Calculated properties

- KCo(HCO2)3 (space group C2/c): r2SCAN+U rate of change of the band gap with pressure -34.4 meV/GPa, theoretical volume deformation potential of the band gap aV 0.90 eV, theoretical rate of change of the minimum vertical gap with the natural logarithm of volume 0.87 eV, relative change in magnetic moment per unit volumetric strain, (dM/M)/(dV/V) -0.01, bulk modulus 26.1 GPa
- LiFe(HPO₃)₂ (space group I4̄2d, No. 122): HSE06 hybrid DFT theoretical VBM–CBM gap 4.13 eV
- K₃Ge₂I₇ (space group I4/mmm, No. 139): r2SCAN+rVV10 formation energy relative to the convex hull 61 meV atom⁻¹, cohesive energy per atom 2.70 eV atom⁻¹, mass density 3.89 g cm⁻³, E_form (SOC) -0.929 eV atom⁻¹
- Na₂PtH₆ (space group Fm3̄m, No. 225): r2SCAN meta-GGA K0 26 GPa